crystal, symmetry, case, theory, remark, E_vac − E_VBM [eV]
anatase-type ZrO2(110) surface, -, 7.1 Å film, GGA-PBE, -, 5.86
zinc-blende Si0.5Ge0.5(110) surface, F-43m, "21.8 Å film, hydrogen-capped", HSE06@PBE, -, 4.80
AlIn2Sb2As(11-20) surface, P3m1, 4.4 Å film, GGA-PBEsol, -, 5.05
Sb2AsS2(110) surface, C2/m, 7.3 Å film, GGA-PBEsol, -, 5.23
Al2InAsSb2(100) surface, I-4m2, 8.6 Å film, DFT-LDA, -, 4.89
InAgTe2(11-20) surface, R3m, 4.7 Å film, GGA-PBEsol, -, 5.43
Ag2S(010) surface, Cmcm, 14.8 Å film, PBE+D3(BJ), -, 5.45
wurtzite MgTe, P63mc, "(10-10) surface, 4.0 Å film", r²SCAN, -, 6.09
BiSb5Se3Te6, Cm, "2D sheet, 1 layer", GGA-PBE, -, 5.03
In3GaN3As, P3m1, "(11-20) surface, 5.4 Å film", revPBE+D3(BJ), -, 4.69
orthorhombic ZnGeN2, Pna21, "(010) surface, 6.5 Å film", GGA-PBEsol, -, 6.01
Sb2SeTe2, -, "S_Se in a sheet, 1 in 7", GGA-PBE, doubtful, 5.02